Calculated properties

## wurtzite InN (space group P63mc)
GGA-PBEsol results
relative energy E_rel (reference: R3m structure): -6.62 meV atom⁻¹

## wurtzite GeC (space group P63mc)
GAM results
relative energy E_rel (reference: R3m structure): 4.48 meV atom⁻¹

## WO2 (space group I41/amd)
TM results
remark: doubtful: it includes the strain energy of another functional's geometry
relative energy E_rel (reference: R3m structure): 188.3 meV atom⁻¹

## moissanite-6H (silicon carbide), started as P63mc (form 2)
SevenNet-l3i5 (machine-learned potential) results
relative energy E_rel (reference: R3m structure): -0.15 meV atom⁻¹

## beta-mercury sulfide
GGA-PBEsol results
relative energy E_rel (reference: R3m structure): -2.74 meV atom⁻¹

## trigonal PdNiSrSi (space group P-3m1)
SCAN results
remark: doubtful: it includes the strain energy of another functional's geometry
relative energy E_rel (reference: R3m structure): 1.22 meV atom⁻¹